{"formula": "dissociation of adsorbed CH3CH2CH3 into CH3CHCH3* and H* on Al-terminated Al3Ti(110)", "xc": "harmonic transition-state theory on RPBE//rev-vdW-DF2", "remark": "the reactant is unbound in this method, so this means little", "log10 k_fwd (s⁻¹) at 200 °C": -5.9, "log10 k_fwd (s⁻¹) at 300 °C": -2.8, "log10 k_fwd (s⁻¹) at 400 °C": -0.6}
{"formula": "amorphous InGaZnO4", "case": "Zn atom (bonded to 4 O; to 5 O without the defect; 3.50 Å from the defect) at an O vacancy holding one H (charge -1; as H on metal; the missing O was bonded to 1 In, 2 Ga and 1 Zn; nearest metals Zn at 1.8 Å, Ga at 2.2 Å, Ga at 2.4 Å, In at 2.5 Å and Ga at 2.9 Å)", "xc": "r²SCAN", "remark": "not checked against measurements; a learned potential made the glass; it may ionize in a larger cell; metals trap two of the electrons, and in HSE06 such forms are almost never as stable as charge +1; includes a lasting rearrangement of the glass; without the cell's charged background, about 0.2 eV higher per unit of positive charge; with the core hole its sign may differ", "initial-state contribution to the Zn 1s binding energy shift from the average over Zn atoms in the defect-free film [eV]": -0.13, "initial-state Zn 1s core-level binding energy shift relative to the same atom in the defect-free structure [eV]": -0.02}
{"formula": "adsorbate-free Si(100) with buckled Si-Si dimers in a p(2×2) arrangement", "case": "O atom (in CHO2; bonded to C, and to Si of the surface) of reacted HCOOH (split into CHO2 (on Si) and H (on Si)), adsorbate coverage of 0.85 per nm²", "xc": "PBEsol ΔSCF on r2SCAN+rVV10 geometries", "remark": "other products may be lower", "O 1s BE (vs. E_vac of the adsorbate-free surface, one-point calibration to experiment) [eV]": 537.70}
{"formula": "gas-phase Zr(NH2)3 fragmentation yielding Zr(NH2)2 and NH2", "xc": "CCSD(T)//ωB97X-D3(BJ)", "remark": "not checked against measurements; a ground state's spin is unsure", "D_0 [eV]": 4.52}